DFT results

| Crystal | Method | Remark | Schottky barrier Φn [eV] | Schottky barrier Φp [eV] |
|---|---|---|---|---|
| film of hexagonal Ti5Si3(10-11) on orthorhombic Ba2ZnBi2(011) | r2SCAN+rVV10 with HSE06 band edges | this method failed a lab check: a barrier's change between two metals on one substrate | 0.13 | -0.10 |